Ga_As near the interface of Al2O3 on GaAs(001) with As termination, 6.5 Å into the GaAs from interface 2, the lower As-terminated (001) face of GaAs against Al2O3, at a site bonded to 4 Ga / HSE06 (remark: one site in one model; shallow levels aren't counted) / stable charge with the Fermi level at the VBM of GaAs 0.00 e / stable charge with the Fermi level at the CBM of GaAs -2 e